DFT results

[r2SCAN] monoclinic AlRuO4 (space group P21/c, monoclinic): net moment = 0.00 μB/atom
[r2SCAN] monoclinic chromium diarsenide (space group C2/m, monoclinic): net moment = 0.00 μB/atom
[r2SCAN+rVV10] triclinic SrBi5O9 (space group P1, triclinic): net moment = 0.00 μB/atom
[r2SCAN+rVV10] NpH3CPO5 (space group P-1): net moment = 0.00 μB/atom
[r2SCAN+U+rVV10] monoclinic MnAlBr5 (space group C2/c, monoclinic): net moment = 0.00 μB/atom
[r2SCAN+U] monoclinic LiFeGe2O6 (space group C2/c, monoclinic): net moment = 0.00 μB/atom
[r2SCAN+U] MnTiO3 (space group Pnma): net moment = 0.00 μB/atom
[r2SCAN] monoclinic BaSrCuO3 (space group C2/m, monoclinic): net moment = 0.00 μB/atom
[r2SCAN+U+rVV10] Cs3Ti2Cl9 (space group P63/mmc): net moment = 0.00 μB/atom
[r2SCAN] cubic CeRu4P12 (space group Im-3, cubic): net moment = 0.00 μB/atom
[r2SCAN] rhombohedral Ag6TiF12 (space group R-3, rhombohedral): net moment = 0.11 μB/atom
[r2SCAN+U] Fe15O16 (space group P1): net moment = 0.13 μB/atom
[r2SCAN] cubic NiGaCr4S8 (space group F-43m, cubic): net moment = 0.00 μB/atom
[r2SCAN+U] monoclinic KV(SO4)2 (space group C2/m, monoclinic): net moment = 0.00 μB/atom
[r2SCAN] cubic Ni3FeSe4 (space group P-43m, cubic): net moment = 0.01 μB/atom
[r2SCAN+U] Mn(AsF6)2 (space group I-42d): net moment = 0.00 μB/atom
[r2SCAN+U+rVV10] MnSb2F12 (space group P-1): net moment = 0.00 μB/atom
[r2SCAN+U] BaCoSiO4 (space group P63): net moment = 0.00 μB/atom
[r2SCAN] CuInO(PO4) (space group Pnma): net moment = 0.00 μB/atom
[r2SCAN] trigonal SrRuTeO6 (space group P312, trigonal): net moment = 0.00 μB/atom
[r2SCAN] orthorhombic RbGd2CuS4 (space group Cmcm, orthorhombic): net moment = 0.00 μB/atom
[r2SCAN] trigonal CaVTeO6 (space group P-31c, trigonal): net moment = 0.00 μB/atom
[r2SCAN] rhombohedral Ba3Ir2O9 (space group R-3c, rhombohedral): net moment = 0.00 μB/atom
[r2SCAN+U] triclinic MgMnB2O5 (space group P-1, triclinic): net moment = 0.00 μB/atom